First-principles data

We ran rMS-RPBEl on MgZr2Ir3 in P4/mmm (remark: doubtful: it includes the strain energy of another functional's geometry) and found that its formation energy is -0.72 eV atom⁻¹.
We ran hybrid DFT (HSE06) on the (1 0 0) facet of YNi₂Zn₄ in I4/mmm, no. 139 (film 9.5 angstroms in thickness) (remark: doubtful: it includes the strain energy of another functional's geometry) and found that its surface formation energy is 1.20 J/m2.
When the (11-20) surface of FrLuSe2 in R-3m (8.2 Å film) is calculated with HSE12s, the calculated band gap is 2.72 eV.
When the (11-20) facet of Nb₄InC₂Bi in P-6m2, no. 187 (film 8.1 angstroms in thickness) is calculated with DFT (r2SCAN), the workfunction is 3.91 eV.
When BaCaZn in I4mm is calculated with DFT (r2SCAN), the formation energy is -0.13 eV atom⁻¹.
When the (101) surface of Au2Cu3 in I4/mmm (9.0 Å film) is calculated with DFT (PBEsol), the density of electronic states g(E) within roughly 0.2 eV on either side of the Fermi level is 0.296 states/eV per atom.
We ran hybrid DFT (HSE06) on Sb-site Be (Be_{Sb}) (6-fold site) in Sb₄Te₃ in R-3m, no. 166 (1 of 16 replaced) and found that its calculated energy of the lowest unoccupied state relative to the highest occupied state is 0.000 eV.
When the neutral Rb vacancy (V_{Rb}) in RbMg₄Bi₃ in P4/mmm, no. 123 (32-site supercell) is calculated with hybrid DFT (HSE06), the calculated widest DOS gap near the Fermi level EF is 1.002 eV and the calculated energy of the lowest unoccupied state relative to the highest occupied state is 0.000 eV.
We ran vdW-DF-C09 on Au substituting for Ni (site 1 of 3) in Cr3Ni5 in Cmmm (1 in 20) (remark: doubtful: it includes the strain energy of another functional's geometry) and found that its substitutional energy is 0.77 eV.
When La₂Cu₃Ga₆ in P-62m, no. 189 is calculated with DFT (PBEsol), the wavenumber of the lowest-lying optical phonon at the Brillouin zone centre (negative if imaginary) is 67.07 cm^-1.
We ran DFT (PBEsol) on a thin (10-10)-oriented layer of Li₃YAs₂ (about 11 Å thick, orientation given in the ordered crystal's axes, with silver in place of the outermost lithium) and found that its IP is 4.85 eV.
We ran HISS+SOC on the (100) surface of RhSnTe in P21/c (11.8 Å film) and found that its electron affinity (EA) is 4.82 eV.